First-principles data

compound  case  method  remark  result
Al substituting for the C atom at a dangling-bond site (three Si back bonds) near the interface between SiO2 and the polar faces of 4H-SiC  depth 0.9 Å in the 4H-SiC, SiO2 on C-face (000-1), interface 2  HISS  one site in one model; one charge is only metastable; its depth differs with its charge; the same calculation in HSE06 missed its lab check  Et − Ev (-1/-2), 4H-SiC 4.03 eV
C interstitial near the Al2O3/4H-SiC(0001) interface  3.6 Å into the 4H-SiC from interface 2, the C face, (000-1), of 4H-SiC against Al2O3, bonded to 1 C + 3 Si at charge +2, bonded to 1 C + 3 Si at charge -2  TASK  one site in one model; a metastable level in HSE06; includes a wider rearrangement of the stack; not converged with the cell's size; the same calculation in HSE06 missed its lab check  Et − Ev (+2/+1), 4H-SiC 0.96 eV; Et − Ev (+1/0), 4H-SiC 0.62 eV